Simulation summary

Si3Ge (P-4m2) with Al on 1.04% of the Si sites (3.8×10²⁰ cm⁻³), ordered alloy, periodic array of neutral dopants, site beside 2 Si and 2 Ge, at the undoped r2SCAN lattice, site symmetry mm2, no spin-orbit coupling
functional: TASK on r2SCAN geometries
remark: not checked against measurements; another form is close in energy, and other methods may prefer it
Fermi energy below the valence band edge for jellium doping of the pure host to the same hole density: 0.209 eV

monoclinic (P21/c) ZrO2 with Sn on 12.5% of the cation sites, stress-free, one quasi-random Zr28Sn4O64 cell
functional: LDA
remark: not checked against measurements
direction-averaged optical permittivity: 5.25

third transition state in the aqueous cleavage of the Hf-O bond of Hf(OH)3-OHf(OH)3 (a cluster model of HfO2) by acetic acid, 3 further explicit waters, etchant at 1 mol/L, a path on which the metal first binds the new group; at this point: Hf-O breaks
functional: ωB97M-V/SMD//B3LYP-D4
Hf-O Wiberg bond order (bond to the leaving group): 0.11
central Hf atomic charge (IAO): 1.77 e
IAO charge on the leaving O: -0.69 e

OH-covered a-SiO2 with 4.1 OH nm⁻², reaction O-SiH(NMe2)2* → O-SiH(NMeCH2)* + HNMe2 (hydrogen transfer between ligands; following O-H* + SiH(NMe2)3 → O-SiH(NMe2)2* + HNMe2; the grafted Si is bonded to one O of the surface), surface cell area 1.45 nm²
functional: RPBE//r2SCAN+rVV10
remark: not checked against measurements; one patch of a glass that a learned potential made
best-site reaction energy, products separated: 1.81 eV

amorphous indium gallium zinc oxide with an atomic ratio of In:Ga:Zn = 1:2:1, O atom (bonded to 1 In, 1 Ga and 1 Zn; 3.69 Å from the defect) at interstitial H (charge -1; as H on metal; nearest metals Zn at 1.7 Å, In at 2.0 Å, In at 2.6 Å, Zn at 3.0 Å and Ga at 3.1 Å)
functional: LAK on r2SCAN geometries
remark: such values missed their lab check; a learned potential made the glass; usually not the lowest form at this charge
electric quadrupole coupling constant C_Q of the O-17 nucleus: 4.53 MHz

wurtzite-type AlN with zinc substituted on 8.33% and titanium on 8.33% of the cation sites, (0001) monodomain film, in-plane biaxial strain +2%, a single quasi-random Al40Zn4Ti4N48 configuration
functional: PBEsol
remark: not checked against measurements
piezoelectric stress coefficient e33: 2.39 C/m2
piezoelectric stress coefficient e31: -0.51 C/m2
piezoelectric stress coefficient e15: -0.16 C/m2
effective piezoelectric stress coefficient e31,f of a clamped film: -1.60 C/m2

CNH2 adsorbed on the (110) facet of Mo3Si with Si as the terminating layer
functional: r2SCAN+rVV10//rev-vdW-DF2
remark: the same calculation in rev-vdW-DF2 missed its lab check
ΔEf (vs. CH4(g), NH3(g), H2(g)): 1.73 eV

aqueous conversion of [Ce(HO2)(H2O)7]³⁺ (distorted capped square antiprismatic, singlet, ligand bound by 1 O and 1 OH, protonated at coordinated O) to [Ce(HO2)(H2O)8]³⁺ (bicapped square antiprismatic, singlet, ligand bound by 1 O and 1 OH, protonated at coordinated O), balanced by liquid water; ligand, in any protonation state: peroxide
functional: r2SCAN-D4/SMD//B3LYP-D4 with no outer waters
remark: not checked against measurements
standard Gibbs energy change (ΔG°, 25 °C): 13.9 kJ mol⁻¹

trigonal Te in P3121, interstitial Mg
functional: r2SCAN+rVV10
QTAIM charge of the Mg atom with the defect in the +2 charge state: 1.63 e
QTAIM charge of the Mg atom with the defect in the 0 charge state: 1.62 e

amorphous indium gallium oxide with an atomic In:Ga ratio of 1:5, O atom (bonded to 1 In and 2 Ga; 3.11 Å from the defect) at an O vacancy holding one H (charge +1; as H on metal; the missing O was bonded to 1 In and 2 Ga; nearest metals Ga at 1.8 Å, In at 2.2 Å, Ga at 2.3 Å, Ga at 3.4 Å and Ga at 3.7 Å)
functional: r2SCAN
remark: not checked against measurements; a learned potential made the glass; without the cell's charged background, about 0.2 eV higher per unit of positive charge; with the core hole its sign may differ
ΔEB(O 1s, initial state) with respect to the pristine-film O average: -0.15 eV
defect-induced initial-state shift in the O 1s binding energy of the same atom: -0.17 eV

the gas-phase addition MoO2F2 + N2H4 → MoO(NH2NH)(OH)F2
functional: ωB97M-V//ωB97X-D3(BJ)
remark: not checked against measurements
ΔHr(T = 298 K): -52.4 kJ mol⁻¹
ΔG_rxn (100 °C, 1 bar): 13.5 kJ mol⁻¹
ΔG_rxn (200 °C, 1 bar): 31.0 kJ mol⁻¹
ΔG_rxn (300 °C, 1 bar): 48.2 kJ mol⁻¹
ΔG_rxn (400 °C, 1 bar): 65.0 kJ mol⁻¹

amorphous InGaZnO4 (cooled at 3 K/ps), Zn atom (with a share of the trapped electrons; neighbours O at 1.95, 1.99 and 2.04 Å; nearest metal Zn at 2.47 Å; 1.82 Å from the defect) at an O vacancy (charge 0; the missing O was bonded to 1 Ga and 3 Zn; nearest metals Ga at 1.6 Å, Zn at 1.8 Å, Zn at 1.8 Å, Zn at 3.1 Å and Ga at 3.4 Å)
functional: r2SCAN
remark: a learned potential made the glass
s-electron gain inside the atomic sphere vs. the same atom with no defect: 0.05

4H-SiC, pair made of a missing Si atom and an interstitial H atom (v(Si)–H(i)), 4H polytype, charge -2, C1 but nearly Cs symmetry, local vibrational mode: the 2nd highest of 3, a bend or wag of H across its bond to C
functional: HSE06 at r2SCAN's lattice
harmonic frequency ω: 1050 1/cm

aqueous conversion of [ScF5(H2O)]²⁻ (octahedral, singlet) to [ScF5]²⁻ (trigonal bipyramidal, singlet), balanced with H2O(l)
functional: PBE0-D3(BJ)/SMD//B3LYP-D4 with no outer waters
remark: not checked against measurements
standard Gibbs energy change (ΔG°, 25 °C): -4.3 kJ mol⁻¹

Σ3 (111)[1-10] symmetric tilt grain boundary in bcc Mo, loading along the GB normal at 0 K, no Poisson relaxation, 30-site bicrystal cell, narrowest dimension 4.5 Å, GB separation 14 Å, cutoff 520 eV, strain from clean bicrystal length L0, σ > 0 in tension
functional: PBEsol
stress along the loading direction at 0% strain: -0.6 GPa
stress along the loading direction at 3% strain: 9.4 GPa
stress along the loading direction at 6% strain: 17.3 GPa
stress along the loading direction at 9% strain: 23.7 GPa
stress along the loading direction at 12% strain: 28.9 GPa
stress along the loading direction at 15% strain: 33.1 GPa

AlNi in Pm-3m, C hopping between interstitial positions
functional: r2SCAN
remark: not checked against measurements
classical energy barrier to three-dimensional migration (no ZPE): 0.41 eV
zero-point-corrected energy barrier to three-dimensional migration: 0.38 eV

reaction Al(N(CH3)2)* → Al* + N(CH3)2* on Al-terminated θ-CuAl2(001)
functional: RPBE//rev-vdW-DF2
activation energy (Ea) relative to the adsorbed reactant state: 0.49 eV

C2H2⁺ → H⁺ + C2H in the gas phase, parent molecule: acetylene
functional: ωB97M-V//ωB97X-D3(BJ)
remark: not checked against measurements
dissociation energy D_0: 8.11 eV

decomposition of chemisorbed or physisorbed CH3NH2 to surface-bound CH2NH2 and H on Al/Ir-terminated IrAl(110)
functional: rev-vdW-DF2
remark: this method missed its lab check
activation energy (Ea) relative to the adsorbed reactant state: 0.87 eV
ETS − E(gas-phase reactant): -0.27 eV

rutile SnO2 in P42/mnm, Si on Sn's site, charge +1, spin 1/2, about C2v symmetry, nucleus: Sn with 6 O at 2.05 to 2.12 Å, 3.64 Å from the atom with the most spin, mean of 2 alike
functional: HSE06
remark: the isotropic part lacks core polarization
isotropic ¹¹⁹Sn hyperfine coupling constant A_iso: 15.8 MHz
axial hyperfine parameter b(¹¹⁹Sn) in A∥ = a + 2b: -0.51 MHz

amorphous TiO2 film surface with an areal OH density of 4.1/nm², bis(acetylacetonato)dioxomolybdenum adsorbed, A = 1.46 nm², P = 10 Pa
functional: transition-state theory on r2SCAN+rVV10
remark: not checked against measurements; a lower, reacted state exists; one patch of a glass that a learned potential made
log10(θ) at adsorption-desorption equilibrium for the intact molecule, 250 °C, reactions ignored: -0.4

Si(111), with one H on each top Si atom, band of the symmetric Mo-O stretch of O bonded to Mo (one mode per cell) at the reacting site after the step Si-H* + MoO2Cl2 → Si-MoO2Cl* + HCl, 1.2 nm² cell
functional: r2SCAN+rVV10
remark: the product may have lower forms
harmonic frequency ω: 1010 1/cm
harmonic wavenumber ν̃ of the deuterated analogue (D instead of H): 1010 1/cm

vapor-phase conversion of Pt(CH2CHCH2)2 into PtH(CH2CHCH2)2I via HI oxidative addition
functional: PW6B95-D3(BJ)//ωB97X-D3(BJ)
remark: the same calculation in ωB97M-V missed its lab check on activation energies
singlet TS enthalpy relative to isolated reactants (T = 298 K): 24.1 kJ mol⁻¹

zircon-type HfSiO4, pair made of a missing O atom and a missing Si atom (v(O)–v(Si)), charge -1, spin 1/2, about C1 symmetry, nucleus: O with 1 Si at 1.62 Å and 2 Hf at 2.25 to 2.27 Å, 2.22 Å from the atom with the most spin
functional: r2SCAN on HSE06 geometries
remark: this charge is never the stable one
¹⁷O nuclear quadrupole coupling e²Qq/h: -3.89 MHz
integrated spin magnetization in the atom's Voronoi volume: 0.089 electrons